Calculated properties

Crystal & Symmetry & Case & Theory & Remark & Result \\
\hline
2H-MoS₂ (P63/mmc) with a substitutional Zr_Mo density of 3.7×10²⁰ cm⁻³ (2% of the Mo sublattice) & - & bulk layered crystal, periodic array of neutral dopants, at the undoped r2SCAN+rVV10 lattice, no spin-orbit coupling & TASK on r2SCAN+rVV10 geometries & not checked against measurements; its carriers just fill a band of the ordered array, and might be free in a random alloy & E(lowest split CBM level, doped) − E_CBM(undoped) 0.011 eV; unfolding weight of the lowest-energy CBM sublevel 81 %; ΔE of the second-lowest split CBM level (doped minus undoped) 0.063 eV; unfolding weight of the second CBM sublevel in order of increasing energy 14 % \\
non-crystalline In-Ga oxide of metal composition In:Ga = 1:5 & - & In atom (bonded to 6 O; 3.79 Å from the defect) at an O vacancy holding one H (charge -1; as H on metal; the missing O was bonded to 3 Ga; nearest metals Ga at 1.8 Å, Ga at 1.8 Å, Ga at 2.0 Å, Ga at 3.3 Å and Ga at 3.6 Å) & HSE06 on r2SCAN geometries & such values missed their lab check, which had only other elements; a learned potential made the glass; metals trap two of the electrons, and in HSE06 such forms are almost never as stable as charge +1 & C_Q(¹¹⁵In) 189 MHz \\
wurtzite aluminum nitride & - & native nitrogen interstitial, charge 0, Cs symmetry, local vibrational mode: the only one, mainly a stretch of N-N & r²SCAN & - & ν_harm(¹⁵N) − ν_harm(¹⁴N) for isotopic substitution of the defect N -18.4 1/cm; ¹⁴N → ¹⁵N isotope shift of the harmonic frequency for an N atom 1.38 Å from the defect N atom -22.3 1/cm \\
Ge on Ru's site in amorphous Ru70Ta30 & - & mean over sites & RPBE on r2SCAN geometries & not checked against measurements; a learned potential made the glass; sites were chosen for an easy hop of the host's atom & binding energy of the solute–V_Ru pair at neighbouring sites (positive = bound) 0.29 eV; vacancy exchange barrier with a neighboring Ru vacancy 0.17 eV \\
HZO & Pc, monoclinic & yttrium–strontium defect pair (Y_Zr–Sr_Hf), polar orthorhombic phase, Hf and Zr in alternate (001) planes, charge -1, atom: Sr with 8 O at 2.34 to 2.92 Å, part of the defect & PBEsol ΔSCF on r2SCAN geometries & such values missed their lab check, which had only other elements & ΔE_B(Sr 3d) relative to Sr_Hf (q = -2) 1.15 eV \\
Cd single atom on defective free-standing 1H-WSe₂ monolayer with a seven-atom vacancy (1 W + its 6 Se neighbours) & - & - & r2SCAN+rVV10 & this method missed its lab check; the empty opening is metastable & E_ads at the most favorable site, referenced to the isolated atom, positive for binding 3.72 eV; adsorption energy at the most stable site relative to bulk Cd, negative if more stable than the bulk -2.39 eV; energy of the most strongly bound site measured from the adatom state on the pristine sheet -3.49 eV \\
baddeleyite (zirconia) & - & silicon–carbon defect pair (Si_Zr–C_O), charge +3, at a 3-fold site of O, C1 symmetry, local vibrational mode: the 3rd highest of 3 & RPBE at r2SCAN's lattice & its lab check passed, but had no case like this; may lie within the host's longitudinal optical band & harmonic frequency 804 1/cm \\
the reaction Si2H6* → 2 SiH3* on Si-terminated IrSi(011) (axes b < a < c) precovered with 4.4 PF3 per nm² & - & 1.57 nm² cell & r2SCAN+rVV10//rev-vdW-DF2 & the same calculation in rev-vdW-DF2 missed its lab check on clean surfaces' barriers; an adsorbed state may be short-lived; only an estimate, as no saddle converged; further bonds break past the saddle & reverse E_a relative to isolated adsorbed products 2.58 eV \\
decomposition of SiH₂Cl₂* to SiHCl₂* + H* over Co/Si-terminated CoSi(100) in the presence of preadsorbed atomic chlorine (8.5 atoms/nm²) & - & 1.17 nm² cell & harmonic transition-state theory on rev-vdW-DF2 & this method missed its lab check on clean surfaces' barriers; the surface itself rearranges; getting through the layer probably has a higher barrier & log10(s_r) at 300 °C, with s_r the reactive sticking coefficient without blocking by the layer -9.1 \\
pristine GaN (101̄0) facet & - & F atom (bonded to W, and to Ga of the surface; F-W 2.07 Å, F-surface Ga 1.98 Å) of intact adsorbed WF6, coverage 1.01 per nm² & r2SCAN ΔSCF on r2SCAN+rVV10 geometries & not checked against measurements; partly dissociated, with a bond stretched by over 18% & F 1s binding energy shift relative to F bonded to W in gas-phase WF₆ -2.87 eV; initial-state contribution to the F 1s core-level shift relative to F bonded to W in gas-phase WF₆ -1.23 eV; final-state effect on the F 1s core-electron binding energy shift from F bonded to W in gaseous WF₆ -1.64 eV \\
M-phase (P21/c) HfO₂ (001) film with 6 layers of metal ions and vacuum on both sides & - & 2×1 cell, bare, doped with 1 Ta for Hf and 1 N for O per 53 Å² cell, dopants in the middle layers & PBEsol on r2SCAN+rVV10 geometries & not checked against measurements & E_sol (monoclinic TaON consumed, monoclinic HfO₂ released) 0.541 eV per Ta; size of the change in the vacuum-level discontinuity caused by doping 0.20 eV \\
cubic gallium arsenide & - & vacancy–arsenic defect pair (V_Ga–As_Ga), charge 0, spin 1/2, about C1 symmetry, nucleus: As with 3 Ga at 2.42 to 2.45 Å, 3.66 Å from the atom with the most spin & HSE06 & probably depends on the cell's size & Voronoi spin population of the atom 0.040 electrons; atomic s spin population ρ_s (PAW sphere) 0.004 electrons; p-orbital spin population in the atom's PAW sphere 0.020 electrons; d-projected spin magnetization within the atom's PAW sphere 0.001 electrons \\
HfO₂(1̄11) (monoclinic, hydroxylated, 2.3 terminal OH nm⁻² + 2.3 bridging OH nm⁻²) & - & Si atom (bonded to 2 Cl, and to O of the surface) of intact adsorbed SiCl2, coverage 0.76 per nm² & r2SCAN ΔSCF on r2SCAN+rVV10 geometries & its lab check passed, but had no case like this; at best metastable, as a reacted form is lower & binding energy E_b of the silicon 2p3/2 level with respect to the vacuum level of the surface without adsorbates (calibrated to one measured line) 106.68 eV \\
B1 magnesium oxide & - & arsenic interstitial defect, charge -1, no free-carrier scattering, 1e20 defects/cm³ & HSE06 (partly with r2SCAN force constants) + T-matrix and Boltzmann transport & the same calculation in r2SCAN missed its lab check on dopants that give free carriers; the defect's scattering is probably a little low & lattice contribution to thermal conductivity at 300 K including boundary scattering with L_b = 20 nm 13.0 W/(m·K); lattice contribution to thermal conductivity at 300 K including boundary scattering with L_b = 100 nm 17.9 W/(m·K); lattice contribution to thermal conductivity at 300 K including boundary scattering with L_b = 1000 nm 22.4 W/(m·K) \\
NH₄⁺-assisted Ge–Si cleavage by aqueous HF₂⁻ in the GeH(SiH₃)₂-SiH₃ model of SiGe & - & 3 further explicit waters, etchant at 1 mol/L, its parts already together, direct path with no adduct & LC-ωPBE-D3(BJ)/SMD//B3LYP-D4 & this method missed its lab check; ωB97M-V's barriers for Ge and SiGe are far above those from measured etch rates & Gibbs free energy barrier at 25 °C (largest rise from the reactants or any preceding minimum) 186.0 kJ mol⁻¹; common logarithm of the transition-state theory (TST) rate per bond per second with 1 molar pre-associated etchant at 25 °C -19.8 \\
InGaZnO₄ in the amorphous state & - & reaction Zn-O + NH3 → Zn-NH2 + H-O of one molecule with one Zn-O bond, at one 1.97 Å bond picked for a low transition state, with the attacked Zn bonded to 5 O, and the leaving O to 2 Zn, 1 Ga and 1 In at angles of 91°, 104° and 148° to the bond & transition-state theory on r2SCAN+rVV10 & not checked against measurements; a learned potential made the glass; other bonds change too; may be several orders of magnitude too high; the search is unsure in glasses with a metal; the attacked bond doesn't fully break; includes a lasting rearrangement of the glass; a higher saddle may lie on the way; no tunnelling or back reaction & reaction rate per bond at 25 °C in equilibrium with a gas reservoir at 1 bar (log10 of the value in s⁻¹) 2.9 \\
pristine TiN (100) facet & - & surface Ti atom (bonded to 5 N, and to Al of the adsorbate; 0.1 Å below the adsorbate-free surface's top heavy atom) beside the adsorbed product of the step AlCl3 → AlCl2* + Cl*, coverage 0.86 per nm² & PBEsol ΔSCF on r2SCAN+rVV10 geometries & its lab check passed, but had no case like this; the product may have lower forms & ΔBE(Ti 2p3/2) vs. the substrate peak -0.14 eV \\
rutile GeO2 & P42/mnm & Ru on Ge's site, charge 0, spin 1, about D2h symmetry, nucleus: Ge with 6 O at 1.88 to 1.91 Å, 3.44 Å from the atom with the most spin, mean of 4 alike & HSE06 & the isotropic part lacks core polarization & ⁷³Ge isotropic HF parameter a 1.02 MHz; anisotropic ⁷³Ge hyperfine coupling constant b (A∥ = a + 2b) -0.04 MHz \\
δ-phase ZnCl₂(100) & - & reaction Zn* + PEt3(g) → Zn(PEt3)* at a top Zn atom (originally bonded to 4 Cl), 1.82 nm² cell & ωB97M-V//r2SCAN+rVV10 & not checked against measurements & reaction energy ΔE for taking up the ligand -1.29 eV \\
tetragonal Nb₄N₃ & I4/mmm, tetragonal & Si dissolved, rich limits set by the pure elements or spontaneous vacancies, ignoring other compounds & r²SCAN & not checked against measurements & equilibrium activation energy for diffusion by the interstitial mechanism, relative to its most stable site (Nb-rich limit) 3.60 eV; equilibrium activation energy for diffusion by the interstitial mechanism, relative to its most stable site (N-rich limit) 5.13 eV \\
heavily doped β-Ga₂O₃ (C2/m) in which Nb occupies 1.67% of the Ga positions (N_Nb = 6.3×10²⁰ cm⁻³) & - & periodic array of neutral dopants, site beside 6 O, at the undoped r2SCAN lattice, site symmetry m, no spin-orbit coupling & TASK on r2SCAN geometries & the same calculation in HSE06 missed its lab check; dopant states pin the Fermi level, so the carrier count is an estimate & m*_opt along a (rigid-band model of the undoped host at the same electron density) 0.376 m_0; b-axis optical effective mass of the pure host with the Fermi level rigidly shifted to give the same electron density 0.364 m_0; rigid-band electron optical mass normal to the (001) plane of the dopant-free host at the same carrier concentration 0.355 m_0 \\
Ru on the W site at the (114)[11̄0] symmetric tilt grain boundary in C11b WSi₂ & - & most stable site, one solute atom per 0.82 nm² & r²SCAN & - & nearest Si neighbour distance from the Ru solute 2.43 Å; nearest W neighbour distance from the Ru solute 3.06 Å; Bader charge of the ruthenium solute -0.87 e; atomic volume of the Ru solute (Voronoi) 13.6 Å3 \\
Ir(111)/Pca2_1-Hf₀.₅Zr₀.₅O₂(111)/Ir(111) junction in short circuit & - & 6 cation planes thick, ordered alloy, fcc Ir strained to fit the film, abrupt single-domain model, polarization counted from cubic fluorite, with 1 O added for each outermost cation at its top interface, polarized toward the top interface & RPBE on r2SCAN+rVV10 geometries & the same calculation in HSE06 missed its lab check & electron barrier height for polarization directed away from the interface 1.97 eV; n-type SBH (polarization into the interface) 2.82 eV; hole Schottky barrier height with polarization pointing away from the interface 2.16 eV; hole Schottky barrier height with polarization pointing toward the interface 1.32 eV \\
HfC & Fm-3m & dissolved Mg, rich limits set by the pure elements or spontaneous vacancies, ignoring other compounds & r²SCAN & this method missed its lab check; this route is in doubt & equilibrium activation energy for diffusion by the Hf vacancy mechanism, relative to its most stable site (Hf-rich limit) 11.74 eV; equilibrium activation energy for diffusion by the Hf vacancy mechanism, relative to its most stable site (C-rich limit) 10.30 eV \\